Calculated properties

| Compound | Space group | Case | Method | Remark | Result |
|---|---|---|---|---|---|
| WMo2ReS8 | P3m1, no. 156 | under biaxial strain of +2% in the (0001) plane, other dimensions fixed | optB88-vdW | - | magnetic moment per atom 0.04 μB per atom |
| hexagonal Er$_{5}$Co$_{3}$B | P6$_{3}$/mcm | - | DFT (PBE) | - | cell length a 8.057 Å; unit cell dimension c 6.316 Å |
| orthorhombic W$_{5}$GeSi$_{2}$ | Ima2 | +1.2% equibiaxial strain in (100) | DFT (PBEsol) | doubtful: the average over energy may be far from the value at the Fermi level itself, and can even change the other way | electronic density of states near the Fermi level (within about 0.4 eV) 0.563 states/eV per atom |
| hexagonal InGaTe$_{2}$ | P6$_{3}$mc | - | r²SCAN+rVV10 | - | formation energy -0.40 eV/atom |
| 2H-CuScO2 | P63/mmc | - | DFT (PBEsol) | - | lowest optical phonon frequency at Γ (imaginary shown as negative) 51.31 1/cm; average electronic part of the relative permittivity 6.048; n$_{avg}$ (long-wavelength limit, mean over directions) 2.459; signed birefringence (n$_{ε}$ − n$_{ω}$) -0.163 |
| Mn3Al | I4/mmm | +2% biaxial strain in the (001) plane | PET-OMat-S (machine-learned potential) | - | mean atomic volume 12.5 Å3/atom |
| tetragonal CuSiP$_{2}$ | I$\bar{4}$2d | +1.2% equibiaxial strain in (001) | DFT (PBE) | - | mean atomic volume 18.4 Å3/atom |
| orthorhombic HfVB$_{2}$ | Pmn2$_{1}$ | shear strain of +1.5% between the [001] and [010] directions | DFT (PBEsol) | - | mean nearest-neighbour distance 2.069 Å; shortest V–neighbor distance in the first coordination shell 2.232 Å; maximum first-shell bond length around vanadium 2.311 Å |